Computed values

* tetragonal P42/nmc phase of HfO2 in which zirconium replaces 50% of the cations and fills consecutive cation planes normal to the polar phase's a axis one at a time, relaxed lattice, Hf16Zr16O64 simulation cell: r2SCAN+rVV10 effective coordination of Zr atoms 6.7, mean bond length around Zr 2.152 Å, effective coordination of Hf atoms 6.7, mean bond length around Hf 2.144 Å, effective coordination of O atoms 3.3, mean bond length around O 2.148 Å
* ZrO2 in space group Pca2₁ (No. 29), (001) layer biaxially strained by -1%: r2SCAN+rVV10 effective coordination of Zr atoms 6.8, mean bond length around Zr 2.139 Å, effective coordination of O atoms 3.4, mean bond length around O 2.137 Å